Simulation summary

r²SCAN predicts that a V₃FeN₄(0001) slab in P6₃/mmc has a surface energy of 3.13 J/m2.
r2SCAN+U gives distorted inverse spinel VCuLiO₄ a density of 4.34 g/cm^3 and a ΔE vs. competing phases of 5 meV atom⁻¹.
PBEsol predicts that an AlZn₂Zr(112) slab in P4/mmm has a surface energy of 1.97 J/m2.
r2SCAN+U gives Au₆MnCo₅O₁₂ in C2/m a maximum magnetic moment on an individual atom of 3.43 μB, a μ_0M of 0.00 T and a ferromagnetic stabilization energy relative to the lowest competing magnetic order of -5 meV per magnetic atom.
LDA gives BiSe in R3m a density of 8.62 g/cm^3, a ΔE vs. competing phases of 42 meV atom⁻¹ and a total DOS at the Fermi energy of 0.33 per eV per atom. Measurements on BiSe (nevskite, P-3m1) find a density of 8.31 g/cm³ (from X-ray cell).
r2SCAN+rVV10 predicts that a Bi₃Sr₃Ba₄KTe₃(01-12) slab in R3 (remark: perhaps lowered by a distortion) has a surface energy of 0.58 J/m2.
r²SCAN gives Al₃Ti₄Si in P4/mmm a mean atomic volume of 15.6 Å^3/atom.
r2SCAN+rVV10 predicts that the (320) surface of CdZn2Sn3N6 in Pna21 has a surface energy of 1.70 J/m2.